Q: What does r2SCAN meta-GGA give for a Ge-for-C substitution (next to 3 Ta and 3 V) in Ta₃V₂C₅ (C2/m) (substituted fraction x = 1/15)?
A: The lattice constant a is 10.35 Å, the lattice constant b is 3.137 Å, the lattice constant c is 7.595 Å, the mean distance from the doped site to its 6 nearest neighbours is 2.436 Å and the change in volume per atom is 3.505 %.

Task: estimate the r2SCAN meta-GGA result for HfZr₂N (R3̄m).
Answer: lattice constant a 3.237 Å and lattice constant c 23.63 Å

Task: estimate the r2SCAN+rVV10 result for NbCr2Se6 (C2/m).
Answer: lattice constant a 13.39 Å, lattice constant b 3.544 Å, lattice constant c 8.427 Å, density 5.818 g/cm³, mean distance to the nearest neighbour 2.510 Å and β of the conventional cell 106.8 °

Task: estimate the r2SCAN meta-GGA result for W₃MoCu₂Al₁₀ (P4/mmm).
Answer: lattice constant a 5.314 Å and lattice constant c 8.205 Å

Task: estimate the r2SCAN meta-GGA result for Pt₇Ag₄ (C2/m).
Answer: lattice constant a 18.64 Å, lattice constant b 2.771 Å, lattice constant c 6.997 Å, density 17.11 g/cm³, mean distance to the nearest neighbour 2.749 Å and β of the conventional cell 105.1 °

Q: What does r2SCAN meta-GGA give for Sr2MgAu3Al4 (C222)?
A: The lattice constant a is 6.288 Å, the lattice constant b is 6.295 Å and the lattice constant c is 11.01 Å.

Task: estimate the r2SCAN meta-GGA result for a Co-for-Cu substitution in Ti₄CuGaN₂ (P6̄m2) (substituted fraction x = 1/4).
Answer: lattice constant a 2.974 Å, lattice constant c 13.07 Å, mean distance from the doped site to its 12 nearest neighbours 2.807 Å and change in volume per atom -0.951 %

Task: estimate the GGA-PBEsol result for a (110) film of ZrTiO4 (about 7 Å thick ({100} on the underlying tetragonal axes)).
Answer: lattice constant a 6.187 Å, lattice constant b 9.447 Å, mean distance to the nearest neighbour 1.908 Å and height between the outermost atoms 6.635 Å